Relaxed structures from a DFT study of these cases:
- C on O's site with added H near the interface of amorphous Al2O3 on β-Ga2O3(-201)
- C on O's site near the interface of amorphous Al2O3 on β-Ga2O3(-201)

They can include metastable forms and reference structures, such as a clean host or a free molecule. Learned potentials proposed many of the starting structures, and made any amorphous part.

A periodic cell (Al48CGa60HO161, net moment 1 μB), relaxed in r2SCAN:
271
Lattice="10.5862 0 0 0.3246 10.5813 0 0 0 25.3893" pbc="T T T"
Al 0.46 9.939 0.028
Ga 5.97 8.685 0.126
Ga 3.681 6.66 0.217
Ga 9.878 2.259 0.347
Ga 7.828 0.148 0.419
Ga 1.691 4.239 0.445
O 3.38 4.859 0.823
O 5.45 6.943 0.786
O 7.605 9.08 1.036
O 0.984 2.675 1.085
O 0.4 5.52 1.071
O 4.764 9.955 1.103
O 9.592 0.472 1.178
O 3.88 1.914 1.238
O 6.205 4.023 1.162
O 8.389 6.139 1.161
O 6.651 1.437 1.264
O 2.612 7.695 1.28
O 10.49 8.495 1.305
O 1.85 10.432 1.31
O 8.811 3.391 1.405
Ga 6.458 5.885 2.023
Ga 4.342 3.763 2.088
Ga 2.08 1.603 2.228
Ga 1.042 7.187 2.24
Ga 8.693 8.026 2.182
Ga 3.214 9.277 2.164
Ga 5.069 0.794 2.419
Ga 7.27 2.901 2.483
Ga 9.383 4.95 2.477
Ga 10.846 10.113 2.628
O 4.943 5.309 3.131
O 2.766 3.211 3.164
O 7.124 7.361 3.156
O 3.317 0.385 3.296
O 5.504 2.527 3.333
O 9.899 6.721 3.254
O 7.669 4.642 3.357
O 2.077 6.031 3.423
O 4.292 8.187 3.413
O 1.497 8.831 3.398
O 9.261 9.447 3.449
O 0.633 1.08 3.482
O 6.458 10.255 3.505
O 8.331 1.764 3.589
O 10.526 3.931 3.562
Ga 3.788 6.497 3.956
Ga 5.99 8.536 4.013
Ga 7.797 0.102 4.149
Ga 10.013 2.266 4.142
Ga 1.663 4.36 4.069
Ga 9.761 6.894 5.126
Ga 3.194 0.525 5.153
Ga 5.379 2.652 5.193
Ga 7.567 4.776 5.208
Ga 1.397 8.949 5.239
O 4.894 0.961 5.71
O 7.079 3.086 5.734
O 9.274 5.219 5.715
O 0.861 7.275 5.733
O 3.081 9.43 5.744
O 4.225 3.843 5.945
O 1.495 4.491 5.934
O 6.419 5.97 5.95
O 3.673 6.607 5.863
O 8.613 8.069 5.939
O 5.868 8.716 5.896
O 10.804 10.165 5.942
O 7.688 0.268 5.987
O 2.061 1.722 5.957
O 9.874 2.398 5.986
Ga 4.856 5.389 6.938
Ga 4.108 8.357 6.941
Ga 0.508 1.127 6.97
Ga 8.116 2.029 6.992
Ga 2.673 3.256 6.975
Ga 10.294 4.152 6.978
Ga 1.905 6.235 6.957
Ga 7.06 7.508 6.956
Ga 9.252 9.595 6.971
Ga 6.259 10.491 6.97
O 9.356 0.748 7.957
O 6.527 1.473 7.976
O 0.907 2.903 7.994
O 8.713 3.614 7.968
O 3.108 5.023 7.984
O 0.356 5.662 8.008
O 5.287 7.132 7.973
O 2.545 7.773 7.96
O 7.469 9.25 7.988
O 4.724 9.895 7.982
O 1.56 0.049 8.193
O 3.706 2.192 8.209
O 5.888 4.337 8.216
O 8.095 6.457 8.215
O 10.298 8.517 8.194
Ga 3.242 0.503 8.769
Ga 5.376 2.665 8.788
Ga 7.571 4.807 8.796
Ga 9.793 6.86 8.797
Ga 1.4 8.955 8.774
H 7.651 2.613 9.591
Ga 9.282 0.83 9.837
Ga 5.173 7.266 9.837
Ga 0.772 3.031 9.859
Ga 2.974 5.154 9.852
Ga 7.368 9.383 9.855
O 0.394 1.307 10.379
O 2.471 3.479 10.408
O 4.66 5.605 10.435
O 6.86 7.706 10.42
O 9.093 9.725 10.386
C 8.012 2.114 10.477
O 5.88 0.003 10.621
O 3.148 0.641 10.631
O 10.195 4.22 10.647
O 4.01 8.449 10.615
O 1.273 9.079 10.634
O 5.251 2.806 10.658
O 7.455 4.932 10.675
O 1.823 6.34 10.66
O 9.669 6.97 10.666
Ga 1.379 0.271 11.641
Ga 4.658 9.988 11.618
Ga 6.464 1.564 11.705
Ga 3.523 2.429 11.658
Ga 5.673 4.559 11.722
Ga 0.26 5.757 11.675
Ga 7.874 6.653 11.704
Ga 2.463 7.872 11.656
Ga 10.097 8.719 11.678
Ga 8.633 3.713 11.752
O 10.714 10.284 12.63
O 4.748 1.198 12.723
O 1.995 1.812 12.652
O 4.107 3.975 12.676
O 6.31 6.097 12.707
O 8.528 8.173 12.677
O 2.885 9.616 12.673
O 9.707 2.575 12.842
O 6.894 3.361 12.796
O 9.1 5.411 12.787
O 0.683 7.533 12.789
O 5.679 8.928 12.843
O 7.524 0.452 12.858
O 1.282 4.686 12.862
O 3.452 6.858 12.956
Ga 9.226 0.891 13.362
Ga 0.821 3.001 13.396
Ga 7.367 9.354 13.425
Ga 2.949 5.166 13.468
Ga 5.148 7.29 13.477
Al 2.79 9.746 14.442
Al 4.663 1.231 14.527
Al 6.867 3.412 14.585
Al 9.128 5.509 14.614
Al 0.56 7.652 14.603
O 4.446 10.173 14.948
O 6.288 1.778 15.018
O 1.292 0.26 15.149
O 8.539 3.888 15.095
O 10.765 5.987 15.123
O 9.083 0.991 15.197
O 0.731 2.927 15.225
O 5.646 4.564 15.242
O 2.162 8.248 15.163
O 2.864 5.065 15.276
O 8.002 6.694 15.327
O 5.319 7.396 15.322
O 7.259 9.502 15.265
O 3.519 2.328 15.364
O 9.984 8.767 15.401
Al 1.852 1.728 16.016
Al 6.421 6.107 15.955
Al 7.304 0.685 16.122
Al 4.052 3.917 16.113
Al 9.638 2.742 16.221
Al 5.555 9.072 16.17
Al 10.497 10.365 16.182
Al 8.457 8.305 16.433
Al 1.352 5.17 16.454
Al 2.337 8.322 16.969
O 5.642 0.137 17.072
O 0.106 1.387 17.132
O 7.969 2.264 17.076
O 10.477 4.185 17.193
O 8.719 10.207 17.242
O 1.5 6.795 17.349
O 6.738 8.076 17.34
O 3.944 9.063 17.264
O 2.646 4.187 17.442
O 6.929 5.255 17.41
O 1.036 9.47 17.458
O 2.602 1.049 17.554
O 5.09 3.515 17.679
O 9.307 7.199 17.709
Al 4.089 0.153 17.925
Al 6.97 3.408 18.105
Al 1.075 0.439 18.294
Al 8.213 5.945 18.375
Al 3.808 4.117 18.735
Al 0.325 7.427 18.695
Al 7.79 0.541 18.823
Al 10.217 4.105 18.926
O 8.464 4.255 18.997
Al 6.622 8.271 19.117
O 6.622 1.915 19.179
O 10.701 5.749 19.561
O 2.099 7.908 19.629
O 4.363 0.446 19.674
O 4.173 5.565 19.668
O 7.48 6.809 19.728
O 4.919 8.342 19.717
O 7.54 9.634 19.709
O 9.143 0.69 19.892
O 0.464 2.872 19.863
O 10.296 8.587 19.928
O 1.166 0.174 19.963
O 3.484 2.94 20.012
Al 3.604 7.178 20.121
Al 5.211 2.067 20.287
Al 1.936 3.068 20.829
Al 4.409 9.714 20.802
Al 10.525 1.275 20.908
Al 1.227 9.105 20.856
Al 9.052 9.607 20.87
O 5.813 3.721 20.975
Al 5.029 5.3 21.345
Al 0.325 5.823 21.309
Al 7.985 6.498 21.401
O 1.663 4.66 21.676
O 9.239 5.24 21.842
O 4.085 6.863 21.807
O 2.911 9.427 21.775
O 8.642 8.035 21.931
O 10.597 10.241 21.925
O 5.392 1.476 21.984
O 1.57 1.822 21.963
O 0.903 7.326 22.005
O 6.406 6.24 22.082
O 5.542 9.317 22.089
O 9.493 2.212 22.239
O 8.14 10.555 22.319
Al 6.157 0.07 22.751
Al 5.607 3.137 22.77
O 4.29 4.411 22.773
Al 5.481 7.643 22.831
Al 8.89 3.737 22.9
Al 9.258 0.648 23.218
Al 2.648 4.759 23.176
O 7.193 3.706 23.497
Al 3.102 9.41 23.564
Al 1.737 1.718 23.686
Al 0.977 7.371 23.738
Al 8.624 8.29 23.681
O 6.915 7.962 23.997
O 3.055 0.531 24.107
O 2.062 3.406 24.156
O 2.192 6.132 24.219
O 9.864 7.04 24.243
O 4.266 8.158 24.193
O 1.524 8.953 24.265
O 0.236 1.027 24.362
O 5.273 2.42 24.415
O 9.757 4.146 24.41
O 9.41 9.728 24.405
O 6.201 10.499 24.506
O 8.259 1.672 24.679
Al 4.491 0.972 25.149
Al 6.822 2.883 25.153
Al 9.583 5.656 25.299

A periodic cell (Al48CGa60HO161, net moment 1 μB), relaxed in r2SCAN:
271
Lattice="10.5862 0 0 0.3246 10.5813 0 0 0 25.3893" pbc="T T T"
Al 0.46 9.938 0.024
Ga 5.969 8.683 0.123
Ga 3.679 6.662 0.211
Ga 9.878 2.258 0.341
Ga 7.827 0.147 0.413
Ga 1.687 4.24 0.438
O 3.377 4.86 0.817
O 5.447 6.943 0.783
O 7.604 9.08 1.032
O 0.982 2.677 1.082
O 0.397 5.52 1.067
O 4.762 9.955 1.098
O 9.59 0.472 1.174
O 3.878 1.914 1.23
O 6.203 4.024 1.153
O 8.387 6.137 1.155
O 6.651 1.436 1.258
O 2.61 7.695 1.276
O 10.488 8.494 1.301
O 1.847 10.432 1.306
O 8.807 3.391 1.396
Ga 6.457 5.884 2.016
Ga 4.34 3.763 2.074
Ga 2.076 1.604 2.222
Ga 1.037 7.189 2.234
Ga 8.691 8.025 2.176
Ga 3.21 9.279 2.159
Ga 5.066 0.791 2.409
Ga 7.271 2.9 2.473
Ga 9.379 4.95 2.471
Ga 10.843 10.114 2.623
O 4.937 5.308 3.124
O 7.121 7.363 3.146
O 2.765 3.212 3.158
O 3.313 0.388 3.288
O 5.501 2.528 3.316
O 7.664 4.642 3.347
O 9.894 6.718 3.251
O 2.071 6.032 3.412
O 4.289 8.191 3.406
O 1.492 8.833 3.396
O 9.26 9.447 3.443
O 0.627 1.081 3.476
O 6.454 10.257 3.499
O 8.328 1.767 3.586
O 10.519 3.93 3.557
Ga 3.781 6.5 3.938
Ga 5.988 8.535 4.006
Ga 7.796 0.102 4.138
Ga 10.01 2.266 4.143
Ga 1.656 4.361 4.056
Ga 3.18 0.534 5.144
Ga 9.754 6.888 5.124
Ga 5.372 2.656 5.166
Ga 7.552 4.782 5.198
Ga 1.386 8.954 5.237
O 4.883 0.971 5.701
O 7.067 3.092 5.73
O 9.259 5.213 5.716
O 0.853 7.278 5.726
O 3.071 9.439 5.738
O 3.657 6.616 5.847
O 2.034 1.727 5.933
O 4.222 3.84 5.941
O 1.484 4.499 5.92
O 6.402 6.003 5.893
O 8.608 8.07 5.926
O 5.861 8.727 5.888
O 7.684 0.264 5.975
O 9.861 2.402 5.987
O 10.798 10.171 5.951
Ga 2.638 3.268 6.942
Ga 4.842 5.424 6.894
Ga 7.058 7.503 6.941
Ga 4.095 8.371 6.939
Ga 6.256 10.48 6.941
Ga 0.496 1.132 6.979
Ga 8.114 2.028 6.99
Ga 10.27 4.151 6.988
Ga 1.892 6.24 6.957
Ga 9.243 9.596 6.968
O 6.525 1.466 7.95
O 2.53 7.784 7.946
O 9.331 0.757 7.966
O 0.899 2.904 7.988
O 8.705 3.586 7.999
O 3.102 5.024 7.979
O 0.344 5.664 7.991
O 5.278 7.144 7.957
O 7.464 9.242 7.972
O 4.721 9.905 7.972
O 5.905 4.39 8.128
O 1.555 0.058 8.199
O 3.664 2.189 8.159
O 8.092 6.442 8.191
O 10.284 8.518 8.19
Ga 5.344 2.715 8.551
Ga 3.242 0.504 8.767
Ga 7.574 4.792 8.809
Ga 9.784 6.856 8.788
Ga 1.384 8.963 8.767
Ga 9.17 0.9 9.84
Ga 5.175 7.242 9.829
Ga 7.375 9.332 9.836
Ga 0.782 3.015 9.859
Ga 2.989 5.126 9.856
O 0.334 1.307 10.379
O 5.345 2.921 10.444
O 2.512 3.426 10.389
O 4.667 5.594 10.445
O 6.859 7.675 10.415
O 9.074 9.741 10.392
H 6.352 2.698 10.499
O 3.152 0.646 10.632
O 10.24 4.237 10.625
O 3.983 8.405 10.603
O 1.272 9.074 10.627
O 6.149 10.459 10.625
C 7.925 2.099 10.655
O 7.441 4.98 10.663
O 1.828 6.308 10.657
O 9.681 6.976 10.65
Ga 1.346 0.259 11.617
Ga 8.638 3.646 11.642
Ga 4.614 9.907 11.612
Ga 3.495 2.388 11.688
Ga 0.254 5.736 11.674
Ga 7.891 6.62 11.696
Ga 2.44 7.836 11.654
Ga 10.092 8.712 11.656
Ga 6.542 1.244 11.762
Ga 5.7 4.604 11.781
O 4.106 3.945 12.627
O 10.728 10.251 12.641
O 4.789 1.211 12.687
O 1.982 1.78 12.664
O 6.316 6.13 12.738
O 8.554 8.118 12.679
O 2.893 9.604 12.662
O 6.87 3.424 12.806
O 9.121 5.393 12.766
O 0.698 7.522 12.778
O 9.707 2.556 12.865
O 1.294 4.656 12.851
O 5.676 8.912 12.874
O 7.569 0.319 12.979
O 3.447 6.83 12.955
Ga 9.268 0.868 13.392
Ga 0.809 2.988 13.407
Ga 2.951 5.134 13.458
Ga 5.122 7.284 13.508
Ga 7.385 9.221 13.492
Al 2.795 9.75 14.435
Al 4.686 1.229 14.518
Al 6.878 3.415 14.567
Al 9.131 5.494 14.591
Al 0.564 7.646 14.595
O 4.454 10.177 14.938
O 6.31 1.769 15.012
O 1.298 0.259 15.149
O 8.547 3.881 15.109
O 0.183 5.979 15.112
O 9.099 0.987 15.221
O 0.748 2.93 15.238
O 5.647 4.556 15.247
O 2.168 8.249 15.154
O 3.535 2.322 15.35
O 2.874 5.049 15.265
O 8.005 6.681 15.323
O 5.313 7.383 15.348
O 7.263 9.458 15.307
O 9.988 8.759 15.404
Al 1.865 1.725 16.017
Al 6.428 6.091 15.959
Al 7.316 0.68 16.128
Al 4.062 3.909 16.112
Al 9.644 2.737 16.229
Al 5.562 9.057 16.193
Al 10.501 10.356 16.2
Al 1.354 5.158 16.444
Al 8.463 8.293 16.45
Al 2.344 8.316 16.961
O 5.651 0.131 17.074
O 0.116 1.382 17.142
O 7.977 2.248 17.093
O 10.482 4.182 17.197
O 1.507 6.789 17.341
O 3.949 9.063 17.264
O 8.729 10.195 17.251
O 2.655 4.181 17.435
O 6.934 5.242 17.416
O 6.742 8.059 17.361
O 1.048 9.465 17.459
O 2.615 1.05 17.553
O 5.095 3.503 17.681
O 9.314 7.187 17.714
Al 4.098 0.153 17.926
Al 6.975 3.4 18.11
Al 1.089 0.436 18.296
Al 8.217 5.936 18.38
Al 3.812 4.112 18.733
Al 0.335 7.417 18.696
Al 7.795 0.54 18.826
Al 10.222 4.1 18.928
O 8.47 4.247 19.003
Al 6.626 8.263 19.13
O 6.624 1.909 19.186
O 10.71 5.742 19.562
O 2.101 7.899 19.629
O 4.365 0.442 19.675
O 4.176 5.559 19.667
O 7.485 6.8 19.735
O 4.92 8.337 19.719
O 7.544 9.63 19.713
O 9.147 0.684 19.895
O 0.469 2.866 19.864
O 10.3 8.581 19.926
O 1.173 0.167 19.963
O 3.487 2.936 20.012
Al 3.606 7.172 20.12
Al 5.212 2.063 20.287
Al 1.94 3.064 20.83
Al 4.409 9.71 20.802
Al 10.531 1.27 20.906
Al 1.229 9.098 20.855
Al 9.056 9.602 20.869
O 5.816 3.718 20.975
Al 5.032 5.296 21.345
Al 0.329 5.819 21.31
Al 7.989 6.492 21.407
O 1.667 4.656 21.676
O 9.245 5.236 21.843
O 4.087 6.857 21.807
O 2.913 9.421 21.774
O 8.645 8.031 21.931
O 10.601 10.236 21.925
O 5.393 1.473 21.984
O 1.574 1.817 21.961
O 0.905 7.323 22.004
O 6.408 6.236 22.084
O 5.543 9.313 22.088
O 9.498 2.208 22.237
O 8.143 10.55 22.318
Al 6.16 0.066 22.748
Al 5.61 3.134 22.767
O 4.293 4.407 22.773
Al 5.482 7.639 22.831
Al 8.894 3.732 22.897
Al 9.26 0.645 23.214
Al 2.651 4.757 23.175
O 7.197 3.704 23.493
Al 3.102 9.407 23.562
Al 1.739 1.716 23.684
Al 0.977 7.369 23.737
Al 8.624 8.289 23.679
O 6.916 7.96 23.996
O 3.056 0.528 24.104
O 2.064 3.403 24.154
O 2.19 6.129 24.217
O 9.864 7.037 24.24
O 4.266 8.155 24.192
O 1.524 8.95 24.263
O 0.237 1.025 24.359
O 5.275 2.419 24.411
O 9.761 4.141 24.407
O 9.411 9.726 24.403
O 6.202 10.497 24.503
O 8.26 1.67 24.673
Al 4.492 0.972 25.142
Al 6.824 2.882 25.148
Al 9.581 5.653 25.294

A periodic cell (Al48CGa60HO161, net moment 1 μB), relaxed in r2SCAN:
271
Lattice="10.5862 0 0 0.3246 10.5813 0 0 0 25.3893" pbc="T T T"
Al 0.47 9.931 0.023
Ga 5.981 8.678 0.124
Ga 3.693 6.652 0.211
Ga 9.892 2.252 0.34
Ga 7.842 0.139 0.419
Ga 1.706 4.231 0.441
O 3.395 4.851 0.818
O 5.462 6.936 0.783
O 7.617 9.071 1.033
O 1 2.666 1.081
O 0.41 5.51 1.067
O 4.776 9.946 1.1
O 9.606 0.465 1.175
O 3.896 1.905 1.236
O 6.221 4.013 1.155
O 8.402 6.131 1.158
O 6.664 1.428 1.261
O 2.625 7.686 1.275
O 10.505 8.487 1.3
O 1.866 10.423 1.302
O 8.835 3.383 1.408
Ga 6.477 5.88 2.014
Ga 4.361 3.758 2.085
Ga 2.1 1.594 2.219
Ga 1.059 7.18 2.237
Ga 8.71 8.019 2.178
Ga 3.229 9.268 2.159
Ga 5.086 0.788 2.416
Ga 7.289 2.893 2.474
Ga 9.409 4.944 2.47
Ga 10.866 10.104 2.621
O 4.963 5.303 3.129
O 2.788 3.203 3.157
O 7.142 7.353 3.153
O 3.338 0.377 3.291
O 5.526 2.522 3.334
O 7.688 4.637 3.344
O 9.919 6.714 3.251
O 2.098 6.024 3.419
O 4.309 8.178 3.407
O 1.515 8.822 3.393
O 9.28 9.442 3.44
O 0.659 1.068 3.472
O 6.476 10.247 3.499
O 8.348 1.759 3.585
O 10.551 3.927 3.559
Ga 3.807 6.49 3.954
Ga 6.006 8.53 4.006
Ga 7.816 0.094 4.14
Ga 10.037 2.256 4.119
Ga 1.69 4.351 4.065
Ga 3.223 0.519 5.148
Ga 9.783 6.893 5.125
Ga 5.409 2.65 5.197
Ga 7.59 4.776 5.186
Ga 1.418 8.945 5.235
O 4.925 0.957 5.706
O 7.111 3.09 5.741
O 9.297 5.212 5.708
O 0.886 7.269 5.728
O 3.103 9.424 5.733
O 4.254 3.843 5.944
O 1.538 4.487 5.931
O 3.695 6.603 5.864
O 8.633 8.08 5.914
O 5.88 8.707 5.889
O 10.83 10.162 5.94
O 7.706 0.264 5.977
O 2.105 1.718 5.961
O 9.922 2.382 5.96
O 6.446 5.959 5.958
Ga 10.368 4.135 6.929
Ga 4.877 5.386 6.943
Ga 7.081 7.52 6.938
Ga 4.125 8.356 6.938
Ga 0.54 1.125 6.966
Ga 8.15 1.997 6.973
Ga 2.724 3.241 6.992
Ga 1.934 6.239 6.963
Ga 9.274 9.595 6.968
Ga 6.275 10.498 6.975
O 9.372 0.748 7.945
O 8.82 3.542 7.946
O 6.568 1.469 7.985
O 0.959 2.9 7.98
O 3.149 5.027 8
O 0.383 5.657 7.992
O 5.299 7.127 7.984
O 2.559 7.782 7.959
O 7.48 9.245 7.973
O 4.739 9.893 7.975
O 8.146 6.456 8.147
O 1.588 0.058 8.189
O 3.774 2.196 8.228
O 5.935 4.324 8.208
O 10.316 8.519 8.186
Ga 7.674 4.756 8.592
Ga 3.271 0.513 8.77
Ga 9.824 6.859 8.785
Ga 1.412 8.973 8.769
Ga 5.452 2.657 8.851
Ga 9.182 0.947 9.814
Ga 0.759 3.058 9.841
Ga 5.15 7.308 9.845
Ga 7.352 9.408 9.839
Ga 3.018 5.146 9.872
H 6.436 5.305 10.274
O 0.342 1.344 10.364
O 2.455 3.491 10.419
O 6.846 7.735 10.419
O 9.063 9.791 10.37
O 7.387 5.106 10.459
O 4.733 5.59 10.472
O 3.103 0.642 10.627
C 7.979 2.196 10.592
O 10.217 4.302 10.601
O 9.664 7.011 10.649
O 3.971 8.452 10.621
O 1.25 9.093 10.626
O 6.113 10.55 10.575
O 5.176 2.858 10.703
O 1.855 6.342 10.663
Ga 1.325 0.288 11.613
Ga 6.451 1.512 11.586
Ga 10.07 8.76 11.64
Ga 4.614 9.992 11.638
Ga 3.476 2.398 11.651
Ga 8.697 3.635 11.68
Ga 0.257 5.784 11.65
Ga 7.87 6.699 11.714
Ga 2.431 7.887 11.668
Ga 5.531 4.49 11.99
O 10.688 10.29 12.629
O 4.72 1.183 12.708
O 1.961 1.798 12.654
O 9.034 5.401 12.719
O 6.28 6.109 12.685
O 8.522 8.194 12.68
O 2.854 9.618 12.671
O 6.846 3.431 12.841
O 3.963 3.94 12.778
O 0.664 7.537 12.774
O 5.661 8.925 12.843
O 7.483 0.452 12.866
O 9.713 2.584 12.897
O 1.217 4.699 12.879
O 3.434 6.854 12.956
Ga 9.188 0.898 13.353
Ga 0.822 2.996 13.424
Ga 7.345 9.363 13.433
Ga 2.849 5.21 13.517
Ga 5.123 7.301 13.487
Al 2.764 9.757 14.44
Al 4.647 1.235 14.512
Al 6.86 3.409 14.613
Al 9.096 5.504 14.57
Al 0.526 7.659 14.593
O 4.423 10.176 14.945
O 6.267 1.776 15.029
O 8.534 3.893 15.1
O 10.729 5.991 15.104
O 1.272 0.271 15.156
O 9.063 0.991 15.197
O 2.132 8.253 15.153
O 0.739 2.949 15.255
O 5.623 4.57 15.251
O 2.834 5.089 15.315
O 7.977 6.69 15.303
O 5.294 7.395 15.326
O 7.238 9.495 15.273
O 3.506 2.328 15.37
O 9.959 8.772 15.398
Al 1.844 1.732 16.031
Al 6.405 6.113 15.965
Al 7.285 0.685 16.125
Al 4.033 3.917 16.12
Al 9.622 2.749 16.225
Al 5.533 9.072 16.171
Al 10.477 10.371 16.178
Al 8.438 8.301 16.426
Al 1.319 5.161 16.466
Al 2.313 8.318 16.96
O 5.623 0.125 17.08
O 0.084 1.388 17.139
O 7.95 2.273 17.069
O 10.448 4.191 17.206
O 8.698 10.208 17.245
O 1.473 6.793 17.345
O 6.72 8.059 17.335
O 3.92 9.056 17.261
O 6.924 5.247 17.408
O 2.621 4.17 17.456
O 1.014 9.466 17.454
O 2.584 1.043 17.563
O 5.076 3.515 17.683
O 9.289 7.196 17.704
Al 4.07 0.144 17.929
Al 6.956 3.404 18.11
Al 1.053 0.432 18.295
Al 8.207 5.935 18.374
Al 3.792 4.109 18.74
Al 0.307 7.422 18.691
Al 7.777 0.528 18.829
Al 10.198 4.097 18.937
O 8.446 4.247 19.01
Al 6.612 8.26 19.114
O 6.611 1.903 19.176
O 10.684 5.745 19.562
O 2.09 7.899 19.628
O 4.352 0.439 19.677
O 4.162 5.557 19.669
O 7.472 6.8 19.727
O 4.91 8.334 19.713
O 7.53 9.621 19.712
O 9.132 0.679 19.894
O 0.453 2.864 19.867
O 10.287 8.58 19.927
O 1.156 0.164 19.962
O 3.477 2.931 20.017
Al 3.595 7.171 20.12
Al 5.201 2.058 20.285
Al 1.927 3.058 20.829
Al 4.404 9.704 20.801
Al 10.518 1.264 20.907
Al 1.221 9.095 20.855
Al 9.045 9.596 20.871
O 5.808 3.713 20.971
Al 5.025 5.293 21.342
Al 0.32 5.818 21.309
Al 7.981 6.487 21.399
O 1.657 4.653 21.673
O 9.237 5.232 21.843
O 4.082 6.856 21.805
O 2.907 9.417 21.772
O 8.64 8.023 21.929
O 10.593 10.23 21.925
O 5.391 1.467 21.981
O 1.567 1.812 21.961
O 0.901 7.32 22.003
O 6.403 6.23 22.081
O 5.537 9.308 22.089
O 9.491 2.201 22.237
O 8.139 10.542 22.32
Al 6.156 0.06 22.747
Al 5.607 3.129 22.765
O 4.29 4.403 22.771
Al 5.482 7.633 22.83
Al 8.891 3.728 22.897
Al 9.258 0.638 23.217
Al 2.647 4.752 23.17
O 7.194 3.695 23.492
Al 3.106 9.399 23.56
Al 1.743 1.709 23.682
Al 0.981 7.362 23.736
Al 8.627 8.281 23.678
O 6.918 7.954 23.994
O 3.061 0.52 24.104
O 2.068 3.396 24.151
O 2.192 6.121 24.217
O 9.868 7.031 24.24
O 4.268 8.145 24.192
O 1.528 8.943 24.261
O 0.241 1.019 24.358
O 5.275 2.409 24.41
O 9.76 4.134 24.406
O 9.415 9.719 24.404
O 6.205 10.489 24.503
O 8.266 1.664 24.677
Al 4.496 0.96 25.145
Al 6.825 2.87 25.144
Al 9.592 5.645 25.293
